Simulation summary

PbTiO3 (No. 38) by GW (G0W0@PBE) => computed smallest direct gap 4.361 eV
TiTaNbC3 (P3m1) by MS2 => density of states within about 0.2 eV of the Fermi level 0.294 states/eV per atom
MoAs (No. 109), -1% biaxial strain in the (001) plane by PBEsol => lattice constant a 3.293 Å, lattice constant c 11.63 Å, density 8.996 g/cm³, mean distance to the nearest neighbour 2.523 Å, shortest distance from Mo to its first shell of neighbours 2.523 Å, longest distance from Mo to its first shell of neighbours 2.542 Å
AlBN2 (No. 156) by GW (G0W0@PBE) => computed smallest direct gap 6.732 eV
PbZrO3 (No. 140) by PBE => density 8.021 g/cm³, mean distance to the nearest neighbour 2.218 Å, lattice constant a 5.839 Å, lattice constant c 8.415 Å, mean distance from the Pb site to its 8 nearest neighbours 2.791 Å; vs experimental value: PbZrO3 (Pbam): density 8.3 g/cm³
WReS4, 2D sheet by r2SCAN => work function 4.45 eV
AlB2N3 (Cm), at 6 GPa by LDA => volume 8.4 Å³ per atom
Ti2HfCN2 (No. 156), -1% biaxial strain in the (0001) plane by SevenNet-l3i5 (machine-learned potential) => volume 10.5 Å³ per atom